Computed values

Calculations on CsP$_{3}$Zn$_{4}$ in P4/mmm, No. 123 with r2SCAN yield a volumetric mass density of 4.72 g/cm³, a decomposition energy (negative if stable) of -46 meV per atom and an atomisation energy per atom of 2.51 eV atom⁻¹.
With r2SCAN, we obtain for a Ba$_{2}$O$_{6}$SrTe(10-14) slab in R-3, No. 148 a γ$_{surf}$ of 1.12 J/m^2.
Calculations on In$_{2}$S$_{6}$Zn$_{3}$ in P3m1, No. 156 with r2SCAN+rVV10 yield a magnetization M of 0.00 μ_B/atom.
Calculations on HfTa3C2 in P-3m1 with r2SCAN yield an elongation ratio of the Wulff shape of 1, a flatness of the Wulff construction of 1.03, a Wulff area fraction of the main facet family of 72 %, an area-weighted mean surface energy from the Wulff construction of 2.60 J/m^2, a formation energy of a 5 nm nanoparticle of -0.374 eV atom⁻¹ and a sphericity (Wulff construction) of 0.88.